Within r2SCAN meta-GGA, LaCrC2 (Amm2) is found to have a largest atomic magnetic moment of 2.03 Bohr magnetons, a spontaneous magnetization of 0.00 T, an absolute DOS spin polarization at E<sub>F</sub> of 0.0 % and an energy advantage of parallel spin alignment over the best alternative arrangement of -30.6 meV per magnetic atom.

Within r2SCAN meta-GGA, MgIrO<sub>4</sub> (I4<sub>1</sub>md, No. 109) is found to have a cell volume per atom of 10.8 A^3/atom.

CePd3Al5 (Cmcm) was studied in r2SCAN meta-GGA, where its cell volume per atom equals 18.4 A^3/atom.

ThHfN<sub>3</sub> (Pbam, No. 55) was studied in PBEsol, at 300 K with vibrations, where its PBEsol volume at 300 K including vibrational effects equals 14.11 A^3/atom.

Within DFT (PBE), Ba3In2O5I2 (I4/mmm) is found to have a ρ of 5.63 g/cm³, a decomposition energy (negative if stable) of 25 meV per atom and a cohesive energy per atom of 4.38 eV/atom.

Within r2SCAN meta-GGA, the (110) surface of pyrochlore Y2Ti2O7 (Fd-3m) is found to have an ionisation energy of 5.90 eV.

VIr<sub>3</sub> (I4/mmm, No. 139) was studied in DFT (PBE), where its net spin moment equals 0.00 μB per atom.

Within r2SCAN meta-GGA, LaBe<sub>2</sub>H<sub>7</sub> (Pc, No. 7) is found to have a calculated band gap E<sub>g</sub> of 3.42 eV.

TiNbBe3Al (P63mc) was studied in r2SCAN meta-GGA, where its largest atomic magnetic moment equals 0.56 Bohr magnetons, its spontaneous magnetization equals 0.22 T, its absolute DOS spin polarization at E<sub>F</sub> equals 26 % and its energy advantage of parallel spin alignment over the best alternative arrangement equals 2 meV per magnetic atom.

Within r2SCAN+rVV10, CaMnF<sub>5</sub> (C2/c, No. 15) is found to have a formation energy from the elements of -3.46 eV/atom.

Within r2SCAN+U, Sr2CrO4 (I4/mmm) is found to have a largest atomic magnetic moment of 1.64 Bohr magnetons, a spontaneous magnetization of 0.00 T and an energy advantage of parallel spin alignment over the best alternative arrangement of -35 meV per magnetic atom.

Within HSE06 hybrid DFT, LiAgF<sub>4</sub> (I4/mcm, No. 140) is found to have a calculated direct band gap of 3.22 eV.

Within DFT (PBE), U<sub>7</sub>Sn<sub>2</sub>B<sub>10</sub> (P-3m1, No. 164) is found to have a calculated band gap E<sub>g</sub> of 0.00 eV.

Cs2AgFeCl6 (Fm-3m) was studied in r2SCAN+U, where its current spin polarization along the optimal direction equals 0.0 %, its maximum altermagnetic spin splitting equals 0.00 eV and its avg. altermagnetic splitting ΔE<sub>avg</sub> equals 0.000 eV.

Na3Cu7S7 (R3m) was studied in DFT (PBEsol), where its ρ equals 4.27 g/cm³ and its N(E<sub>F</sub>) equals 0.61 per eV per atom.

RbMg2AlSe4 (I-42m) was studied in r2SCAN meta-GGA, where its ρ equals 3.62 g/cm³, its decomposition energy (negative if stable) equals 114 meV per atom and its cohesive energy per atom equals 3.54 eV/atom.